A neutral Zn-on-Co antisite defect in Co3Zn2O8 (P63mc, #186) (26-atom supercell, referenced to the pure elements) was studied in r2SCAN, where its defect formation energy equals 1.87 eV.

Within LDA, Fe substituting for Ti in a sheet of TiSSe (14.3% Fe) (remark: doubtful) is found to have an E_vac − E_CBM of 6.06 eV.

An isolated sheet of WMoSe4 was studied in HSE06 (remark: doubtful: the step to a band edge, which was taken from another method's bands, may not hold here), where its calculated bandgap equals 0.33 eV.

Within PBEsol, InGaNAs (P3m1, #156) is found to have a lowest optical-branch frequency at the BZ center (negative for an imaginary mode) of 40.37 cm^-1.